First-principles data

aqueous GeF3-SnH3, before any attack on the bond shown by the dash / ωB97M-V/SMD//B3LYP-D4 / Ge-Sn Wiberg bond order (bond to the leaving group): 0.81 / intrinsic atomic orbital charge on the central Ge: 1.38 e / intrinsic atomic orbital charge on the leaving Sn: 0.71 e / HOMO energy: -10.815 eV / LUMO energy (may be a diffuse state): 0.402 eV
first saddle point along the Ge–Sn bond-breaking path for GeH2(OH)-SnH3 (GeSn cluster model) + F⁻ in water, 3 further explicit waters, etchant at 1 mol/L, direct path with no adduct; at this point: Ge-F forms and Ge-Sn breaks / ωB97M-V/SMD//B3LYP-D4 / Ge-Sn Wiberg bond order (bond to the leaving group): 0.49 / intrinsic atomic orbital charge on the central Ge: 1.03 e / intrinsic atomic orbital charge on the leaving Sn: 0.03 e / Ge-F Wiberg bond order (forming bond): 0.54
the second transition state in the aqueous cleavage of the Ge-Sn bond of GeF3-SnH3 (a cluster model of GeSn) by water, 3 further explicit waters, in pure water, associative path; at this point: Ge-Sn breaks and 2 H transfers / ωB97M-V/SMD//B3LYP-D4 / Ge-Sn Wiberg bond order (bond to the leaving group): 0.07 / intrinsic atomic orbital charge on the central Ge: 1.88 e / intrinsic atomic orbital charge on the leaving Sn: -0.09 e